Compound & Case & Functional & Remark & Result \\
\hline
a-In$_2$O$_3$ & In atom (bonded to 6 O; 3.04 Å from the defect) at an O vacancy holding one H (charge +1; as H on metal; the missing O was bonded to 4 In; nearest metals In at 2.3 Å, In at 2.4 Å, In at 2.5 Å, In at 2.5 Å and In at 3.0 Å) & LAK on r2SCAN geometries & such values missed their lab check, which had only other elements; a learned potential made the glass; the sign means little, as η is near 1 & quadrupole coupling C_Q of ¹¹⁵In 172 MHz \\
amorphous In-Ga oxide (In:Ga = 1:2) & In atom (bonded to 6 O at 2.02 to 2.51 Å), defect-free, quenched sample 5 & HSE06 on r2SCAN geometries & such values missed their lab check, which had only other elements; a learned potential made the glass & quadrupole coupling C_Q of ¹¹⁵In -295 MHz \\
amorphous In-Ga-Zn oxide (In:Ga:Zn = 10:1:1) & In atom (with a share of the trapped electrons; neighbours O at 2.17, 2.17, 2.21 and 2.22 Å; nearest metal In at 2.96 Å; 1.8 Å from the defect) at an O vacancy holding one H (charge -1; as H on metal; the missing O was bonded to 3 In; nearest metals In at 1.8 Å, In at 2.2 Å, In at 2.2 Å, In at 2.9 Å and In at 3.6 Å) & HSE06 on r2SCAN geometries & such values missed their lab check, which had only other elements; a learned potential made the glass; it may ionize in a larger cell; metals trap two of the electrons, and in HSE06 such forms are almost never as stable as charge +1 & quadrupole coupling C_Q of ¹¹⁵In 271 MHz; field-gradient asymmetry η 0.69 \\
amorphous In-Zn oxide (In:Zn = 2:1) & In atom (bonded to 5 O at 2.07 to 2.23 Å), defect-free, quenched sample 7 & HSE06 on r2SCAN geometries & such values missed their lab check, which had only other elements; a learned potential made the glass; the sign means little, as η is near 1 & quadrupole coupling C_Q of ¹¹⁵In 241 MHz \\
amorphous ternary oxide containing indium and gallium in a mole ratio of 2 to 1 & In atom (neighbours O at 2.13, 2.16, 2.19, 2.22, 2.25 and 2.37 Å; nearest metal In at 3.26 Å; 2.53 Å from the defect) at interstitial H (charge +1; as a hydroxyl; nearest metals In at 2.5 Å, In at 2.7 Å, In at 2.7 Å, In at 2.8 Å and In at 2.9 Å) & HSE06 on r2SCAN geometries & such values missed their lab check, which had only other elements; a learned potential made the glass & quadrupole coupling C_Q of ¹¹⁵In 190 MHz; field-gradient asymmetry η 0.47 \\
amorphous ternary oxide containing indium and zinc in a mole ratio of 5 to 1 & In atom (bonded to 5 O at 2.06 to 2.17 Å), undefected host, quenched structure no. 3 & HSE06 on r2SCAN geometries & such values missed their lab check, which had only other elements; a learned potential made the glass & quadrupole coupling C_Q of ¹¹⁵In 247 MHz \\
amorphous In-Ga oxide (In:Ga = 1:1) & In atom (bonded to 5 O and 1 H; to 5 O without the defect; 2.02 Å from the defect) at interstitial H (charge -1; as H on metal; nearest metals In at 1.8 Å, In at 2.0 Å, Ga at 3.1 Å, Ga at 3.5 Å and Ga at 3.7 Å) & LAK on r2SCAN geometries & such values missed their lab check, which had only other elements; a learned potential made the glass; usually not the lowest form at this charge & quadrupole coupling C_Q of ¹¹⁵In 220 MHz \\
amorphous In-Ga-Zn oxide (In:Ga:Zn = 4:1:1) & In atom (bonded to 6 O; 3.14 Å from the defect) at an O vacancy (charge +2; the missing O was bonded to 2 In and 1 Zn; nearest metals In at 2.3 Å, Zn at 2.4 Å, In at 2.6 Å, Zn at 2.9 Å and In at 3.1 Å) & DFT (r2SCAN) & such values missed their lab check, which had only other elements; a learned potential made the glass & quadrupole coupling C_Q of ¹¹⁵In 132 MHz; field-gradient asymmetry η 0.47 \\
amorphous In-Ga oxide (In:Ga = 3:1) & In atom (neighbours O at 2.04, 2.07, 2.09, 2.26 and 2.29 Å; nearest metal Ga at 3.09 Å; 2.31 Å from the defect) at an O vacancy (charge +2; the missing O was bonded to 2 In and 2 Ga; nearest metals Ga at 2.3 Å, In at 2.3 Å, Ga at 2.4 Å, In at 2.6 Å and Ga at 3.4 Å) & HSE06 on r2SCAN geometries & such values missed their lab check, which had only other elements; a learned potential made the glass; includes a lasting rearrangement of the glass & quadrupole coupling C_Q of ¹¹⁵In -304 MHz; field-gradient asymmetry η 0.54 \\
a-In–Ga–Zn–O with cation ratio In:Ga:Zn = 2:3:1 & In atom (bonded to 5 O; to 6 O without the defect; 2.48 Å from the defect) at an O vacancy (charge 0; the missing O was bonded to 2 In and 2 Ga; nearest metals Ga at 1.6 Å, In at 1.8 Å, In at 2.5 Å, Ga at 2.8 Å and Zn at 2.9 Å) & LAK on r2SCAN geometries & such values missed their lab check, which had only other elements; a learned potential made the glass & quadrupole coupling C_Q of ¹¹⁵In 258 MHz \\
a-In–Ga–Zn–O with cation ratio In:Ga:Zn = 3:2:1 & In atom (neighbours O at 2.14, 2.14, 2.22, 2.22 and 2.53 Å; H at 1.91 Å; nearest metal Ga at 3.00 Å; 1.91 Å from the defect) at an O vacancy holding two H (charge 0; as two H on metals; the missing O was bonded to 2 In and 1 Ga; nearest metals Ga at 2.0 Å, In at 2.0 Å, In at 2.2 Å, Ga at 3.2 Å and Ga at 3.4 Å) & LAK on r2SCAN geometries & such values missed their lab check, which had only other elements; a learned potential made the glass; the sign means little, as η is near 1 & quadrupole coupling C_Q of ¹¹⁵In 103 MHz; field-gradient asymmetry η 0.96 \\
amorphous In-Ga-Zn oxide (In:Ga:Zn = 3:1:1) & In atom (bonded to 5 O; 3.78 Å from the defect) at an O vacancy (charge +2; the missing O was bonded to 2 In and 1 Ga; nearest metals Ga at 2.1 Å, In at 2.2 Å, In at 2.3 Å, In at 3.1 Å and Zn at 3.4 Å) & LAK on r2SCAN geometries & such values missed their lab check, which had only other elements; a learned potential made the glass & quadrupole coupling C_Q of ¹¹⁵In -295 MHz \\
a-In–Ga–Zn–O with cation ratio In:Ga:Zn = 2:1:2 & In atom (bonded to 5 O; to 6 O without the defect; 2.25 Å from the defect) at an O vacancy holding two H (charge +2; as one H on metal and a hydroxyl; the missing O was bonded to 3 In and 1 Zn; nearest metals Zn at 1.9 Å, In at 2.1 Å, In at 2.2 Å, Ga at 3.7 Å and In at 3.8 Å) & HSE06 on r2SCAN geometries & such values missed their lab check, which had only other elements; a learned potential made the glass & quadrupole coupling C_Q of ¹¹⁵In 205 MHz \\
low-density amorphous structure of InGaZnO$_4$ at 5.24 grams per cubic centimetre & In atom (with a share of the trapped electrons; neighbours O at 2.12, 2.12, 2.16 and 2.50 Å; nearest metal Zn at 2.69 Å; 1.7 Å from the defect) at an O vacancy with one H 2.5 Å away (charge -1; as H on metal; the missing O was bonded to 2 In and 2 Zn; the metals nearest to the vacant site are In at 1.7 Å, Zn at 1.8 Å, In at 2.1 Å, Zn at 2.3 Å and Ga at 3.4 Å) & LAK on r2SCAN geometries & such values missed their lab check, which had only other elements; a learned potential made the glass; it may ionize in a larger cell; metals trap two of the electrons, and in HSE06 such forms are almost never as stable as charge +1 & quadrupole coupling C_Q of ¹¹⁵In -326 MHz; field-gradient asymmetry η 0.51 \\
amorphous In-Zn oxide (In:Zn = 1:1) & In atom (bonded to 6 O; 2.50 Å from the defect) at an O vacancy with one H 4.1 Å away (charge -1; as H on metal; the missing O was bonded to 2 In and 2 Zn; the metals nearest to the vacant site are Zn at 1.6 Å, In at 1.8 Å, In at 2.5 Å, In at 3.1 Å and Zn at 3.3 Å) & LAK on r2SCAN geometries & such values missed their lab check, which had only other elements; a learned potential made the glass; metals trap two of the electrons, and in HSE06 such forms are almost never as stable as charge +1 & quadrupole coupling C_Q of ¹¹⁵In 114 MHz \\
a-In–Ga–Zn–O with cation ratio In:Ga:Zn = 2:1:3 & In atom (bonded to 5 O; to 6 O without the defect; 3.04 Å from the defect) at interstitial H (charge -1; as H on metal; nearest metals Zn at 1.7 Å, Zn at 1.7 Å, Zn at 2.5 Å, Zn at 2.7 Å and In at 3.0 Å) & HSE06 on r2SCAN geometries & such values missed their lab check, which had only other elements; a learned potential made the glass; usually not the lowest form at this charge; includes a lasting rearrangement of the glass & quadrupole coupling C_Q of ¹¹⁵In -306 MHz \\